First-principles data

## Cu(100), with half a layer of Cl in fourfold hollows (c(2×2)) versus amorphous HfO2 with 6.7 OH per nm², initial uptake of MoO2Cl2 with no inhibitor, precursor at 10 Pa
transition-state theory on rev-vdW-DF2//r²SCAN+rVV10 (no better than guessing on published processes) results
remark: this method missed its lab check on sticking probabilities; first steps on ideal surfaces, not a film's selectivity; one patch of a glass that a learned potential made; the limits are for a further step that takes 1 s or no time; this approach missed its lab check on selectivity; uptake on Cl-covered Cu is rough
lower bound on log10[r(Cl/Cu)/r(HfO₂)] at 250 °C: -22.3
lower bound on log10[r(Cl/Cu)/r(HfO₂)] at 400 °C: -20.9
lower bound on log10[r(Cl/Cu)/r(HfO₂)] at 550 °C: -19.6
upper limit of the decadic logarithm of the Cl-covered Cu/HfO₂ uptake rate ratio at 250 °C: -10.8
upper limit of the decadic logarithm of the Cl-covered Cu/HfO₂ uptake rate ratio at 400 °C: -9.4
upper limit of the decadic logarithm of the Cl-covered Cu/HfO₂ uptake rate ratio at 550 °C: -8.1